Calculated properties

Bi2RuFeO6 [R3, #146], -3% uniaxial strain along [0001] / r2SCAN / net magnetization: 0.4 μB/atom
SnGe3Si2N8 [Pm], +1.6% uniaxial strain along [010], other dimensions held / PBEsol / axial stress under uniaxial loading (tensile positive): 6.175 GPa
Cu3NbTe2S2 [Cmm2] / HSE06 / theoretical smallest direct gap: 2.237 eV
ScYO3 [R3c, #161] / PBE / heat of formation: -3.5 eV atom⁻¹
Ti4NiP [P4/mcc, #124], +0.75% biaxial strain in the (100) plane / PBEsol / volume: 14 Å3/atom
BiSbSe3 [R3m, #160] / r²SCAN+D4 / hole conductivity effective mass (directional harmonic mean): 0.289 m_0
Hf5Al2C3 [R-3m] / PBE / volume: 16 Å3/atom
Ir2GeSi2 [I4/mmm], +1.5% biaxial strain in the (001) plane / r2SCAN / volume: 16 Å3/atom